DFT results

crystal; symmetry; measured; theory; result
GdTlK2I6; C2; -; HSE06 hybrid DFT; calculated band-gap energy 3.9 eV
uraninite (UO2); -; ordered moment 1.78 μB (fluorite, single crystal, for U, 5 K, neutron diffraction); r2SCAN+U; maximum integrated spin magnetization within an atomic sphere 1.70 μB
Zn3Zr4Hf; P4/mmm; -; r2SCAN meta-GGA; "stiffness coefficient c11 158 GPa; stiffness coefficient c12 74.2 GPa; stiffness coefficient c13 98.0 GPa; stiffness coefficient c33 130 GPa; stiffness coefficient c44 79.8 GPa; stiffness coefficient c66 54.9 GPa"
ThV2O6(SeO3); Pbcm; -; r2SCAN meta-GGA; "energy above the ground-state hull 6 meV atom⁻¹; cohesive energy per atom 5.86 eV per atom; theoretical density 5.18 g/cc; spin-orbit-corrected formation energy per atom -2.527 eV per atom"